According to rev-vdW-DF2//r²SCAN+rVV10, the reaction Ru(acac)2(CO)2 → C12H13O6Ru* + H* (by C-H scission; Ru(acac)2(CO)2 = bis(acetylacetonato)dicarbonylruthenium) on bare Ru(0001) surface (lateral cell area: 1.57 nm²) (remark: r2SCAN+rVV10 missed its lab check on barriers; the adsorbed molecule has a nearly broken bond) has an energy barrier with respect to the adsorbed state of 0.78 eV.
According to r2SCAN, an O atom (bonded to 2 Ga and 1 Zn at 1.84 to 2.02 Å) in gallium zinc oxide (amorphous, 1 Ga per 1 Zn) (undefected host, quenched structure no. 1) (remark: such values missed their lab check; a learned potential made the glass) has a ¹⁷O C_Q of 4.64 MHz and a η (EFG) of 0.43.
At the ωB97X-D3(BJ) level, gaseous GeMe3(OAc) (name: (acetato)trimethylgermane) shows a ∠(C–Ge–O)_max of 151 ° and an O–Ge–O angle of 51 °.
At the harmonic transition-state theory on rev-vdW-DF2 level, cyclo[C(CH2CH3)CH2CH2CH2CHCH]* → cyclo[C(CH2CH3)CH2CH2CHCHCH]* + H* on Mo(321) (remark: this method missed its lab check on barriers) shows a log₁₀ of the forward rate constant kf (s⁻¹) at 200 °C of 8.0, a log₁₀ of the forward rate constant kf (s⁻¹) at 300 °C of 8.9, a log₁₀ of the forward rate constant kf (s⁻¹) at 400 °C of 9.5 and a log₁₀(k_−1/s⁻¹), reverse step, per site with θ = 1 for each reacting adsorbate, T = 300 °C of 3.7.
At the LDA on r²SCAN+rVV10 geometries level, an isolated slab with 6 metal-atom layers built from bulk P42/nmc HfO2 in the (101) orientation (Miller indices based on a 3.6 × 3.6 × 5.2 Å unit cell, unpassivated, 2 Nd_Hf + 1 V_O per 45 Å² cell, Nd in the surface cation layer) (remark: the same calculation in r2SCAN+rVV10 missed its lab check; the doped film is only metastable; includes the doped film's leaving its phase with the dopants in the middle) shows a segregation energy from the film's middle (negative if favorable) of -0.546 eV per Nd.
At the HSE06 level, ZrO2:Ti (Pca2₁, Ti on 9.38% of cation sites) (σ = 0, Zr29Ti3O64 SQS (one configuration), monodomain, direction 1 = longest axis, direction 3 = +P defined from the fluorite structure) (remark: not checked against measurements) shows a second-order elastic constant C11 of 266 GPa, a second-order elastic constant C22 of 388 GPa, a second-order elastic constant C33 of 386 GPa, a second-order elastic constant C23 of 126 GPa, a second-order elastic constant C13 of 71 GPa and a second-order elastic constant C12 of 102 GPa.
According to r²SCAN+rVV10, an isolated slab with 6 metal-atom layers built from bulk P42/nmc ZrO2 in the (001) orientation (orientation given for a 3.6 × 3.6 × 5.2 Å bulk cell, excess oxygen bound as peroxide, 1 O per 26 Å² cell on each surface) (remark: not checked against measurements) has a mean Bader charge of the cations in cation layer 1, counted inward from the surface and averaged over the two faces of 2.62 e, a mean Bader charge of the cations in cation layer 2, counted inward from the surface and averaged over the two faces of 2.68 e and a mean Bader charge of the cations in cation layer 3, counted inward from the surface and averaged over the two faces of 2.68 e.
According to LAK on r²SCAN geometries, an O atom (bonded to 1 Ga and 2 Zn; 2.98 Å from the defect) at an O vacancy holding two H (charge +2; as one H on metal and a hydroxyl; the missing O was bonded to 2 Ga and 1 Zn; nearest metals Ga at 1.8 Å, Ga at 1.9 Å, Zn at 2.3 Å, Zn at 2.7 Å and Zn at 3.6 Å) in gallium zinc oxide (amorphous, 1 Ga per 2 Zn) (remark: such values missed their lab check; a learned potential made the glass) has a ¹⁷O C_Q of 4.06 MHz.
At the LC-ωPBE-D3(BJ)/SMD//B3LYP-D4 level, the attack of HF2⁻ in water that breaks the Si-Si dimer bond (SiF-Si) of a nine-atom Si(100) cage capped with H (a silicon cluster model) (explicit solvation by 3 further H2O, 1 mol dm⁻³ etchant, by an associative mechanism) (remark: this method missed its lab check) shows a maximum Gibbs energy rise from the reactants or any minimum to a later transition state at 25 °C of 76.9 kJ mol⁻¹ and a log10 of the pseudo-first-order Eyring rate constant per bond in s⁻¹ at 25 °C and 1 mol/L etchant of -0.7.
At the rev-vdW-DF2 on r²SCAN+rVV10 geometries level, Li adatom on free-standing 1H-MoSe2 monolayer with a MoSe_3 vacancy cut from the upper face, one Mo removed with three of its Se neighbours (remark: the same calculation in r2SCAN+rVV10 missed its lab check) shows a −ΔE_ads at the most stable site, relative to the free atom of 2.59 eV, a transition-state energy relative to the isolated atom, for passage through the sheet of -2.33 eV, a lowest-energy-site energy with respect to an adatom on the pristine monolayer of -1.18 eV and an ETS for penetration vs. adatom on the pristine sheet of -0.93 eV.
According to rev-vdW-DF2, an ordered monolayer of the carboxylic acid C13H26O2 (R-COOH → RCOO* + ½ H2, R = dodecyl) on pristine Cu(111) (remark: this kind of calculation missed its lab check) has a surface coverage that minimizes the energy per molecule (out of 3.64, 4.55 and 5.21) of 4.55 molecules/nm².
According to HSE06-D3(BJ)//r²SCAN+rVV10 with a CCSD(T) cluster correction, the etch step (*Si)GeBr3 → *SiBr + GeBr2(g) (GeBr2 leaving) on Si(111) covered by 1 ML H (one per top Si atom) (lateral cell area of 1.15 nm²) (remark: not checked against measurements) has a ΔE_rxn before desorption of the products of 0.41 eV.
According to transition-state theory on ωB97M-V//r²SCAN+rVV10, the reaction Hf(NMe2)4 → HfC8H24N4(H)* (in which the surface's O-H bond parts, with what it took from the surface in brackets; Hf(NMe2)4 = tetrakis(dimethylamido)hafnium) at a full inhibitor layer of ethanethiol (bound by EtSH + OH* → C2H5S* + H2O; 3.3 per nm²) on amorphous HfO2 with 6.7 OH per nm² (1.19 nm² cell, gas at 10 Pa) (remark: not checked against measurements; an unconfirmed saddle; one patch of a glass that a learned potential made; with estimated vibrations) has a log10 of the rate constant of the reverse reaction in s⁻¹ at 250 °C of 8.0 and a log10 of forward reaction events per site per second at 250 °C, disregarding the reverse reaction of 1.1.
According to harmonic transition-state theory on rev-vdW-DF2, the dissociation step *SiClCH2CHCH2 → *CH2CHCH2 + *SiCl on the (111) facet of NiSi terminated by both Ni and Si (remark: this method missed its lab check on barriers) has a log₁₀(k_−1/s⁻¹), reverse step, per site with θ = 1 for each reacting adsorbate, T = 300 °C of -1.0.
According to r²SCAN+rVV10 on rescaled rev-vdW-DF2 geometries, a layer of atomic H on the Al/Sc-terminated Al3Sc(111) surface (10.3 H atoms/nm²) (remark: the same calculation in rev-vdW-DF2 missed its lab check on pure metals) has a mean adsorption energy per H atom (H taken from gaseous ½ H2, negative if exothermic) of -0.34 eV.
According to PBEsol, diffusion of the Al self-interstitial along the Σ5 (310)[001] symmetric tilt grain boundary in CsCl-type RuAl (remark: not checked against measurements; may depend on the cell's width; the defect's lowest form includes an antisite, and might come apart; a path might leave an antisite behind) has a lowest-direction migration energy relative to bulk of 1.69 eV and a migration barrier in the easiest direction minus the bulk's, plus the segregation energy of -2.83 eV.